Calculated properties

| Crystal | Space group | Case | Method | Lowest zone-center optical phonon frequency (negative if imaginary) [cm-1] |
|---|---|---|---|---|
| 6R-lead iodide | - | - | rVV10 | 60.41 |
| ordered In0.5Ga0.5Se0.5Te0.5 | Ima2 | - | PBE | -33.64 |
| HfW | Cmmm | - | LDA | 97.25 |
| Pd2Ni2GeSi3 | Pm | - | MACE-MPA-0 (machine-learned potential) | 93.99 |
| ordered In0.25Ga0.75As | Amm2 | - | SevenNet-0 (machine-learned potential) | 52.23 |
| TiAgAl | P3m1 | - | MACE-MPA-0 (machine-learned potential) | 74.06 |
| SnCuO2 | P4mm | - | PBE+D3(BJ) | 148.1 |
| RuFe2Ni | P4/mmm | - | PBEsol | 173.2 |
| ordered PbHf0.5Ti0.5O3 | P4/mmm | - | SevenNet-l3i5 (machine-learned potential) | -232.9 |
| LuPrSn6 | P4/mmm | - | SevenNet-0 (machine-learned potential) | 11.99 |
| VIr3 | Pm-3m | - | PBEsol | 124.2 |
| wurtzite magnesium telluride | P63mc | - | PBEsol | 36.26 |
| ordered Mg0.5Cd0.5Te | P-4m2 | uniaxially strained by +2.4% along [001], zero transverse strain | PBE+D3(BJ) | 41.83 |
| ordered Sn0.125Si0.875 | P-43m | - | PET-OMat-S (machine-learned potential) | 97.62 |
| ordered NiGe0.25Si0.75 | R3 | - | SevenNet-l3i5 (machine-learned potential) | 101.0 |
| In2AlNSb2 | Imm2 | - | PET-OMAD-S (machine-learned potential) | 18.51 |